{"compound": "Cs2Sc2PaTe6", "space_group": "C2/m", "method": "r²SCAN+rVV10", "volume [Å³ per atom]": 40}
{"compound": "C20H18CdN8O10", "space_group": "P-1", "method": "r²SCAN+rVV10", "computed band gap [eV]": 1.8}
{"compound": "Er₂Pd₂Pb", "space_group": "P4/mbm", "method": "r2SCAN", "field gradient Vzz (Pd) [×10²¹ V/m²]": 11.0, "field gradient's asymmetry (Pd)": 0.37, "quadrupole coupling size (Pd) [MHz]": 175, "highest NQR line (Pd) [MHz]": 51.3, "field gradient Vzz (Pb) [×10²¹ V/m²]": 19.9, "field gradient's asymmetry (Pb)": 0.00}
{"compound": "V₃CrC", "space_group": "C2/m", "method": "r2SCAN", "energy of formation [eV per atom]": -0.3}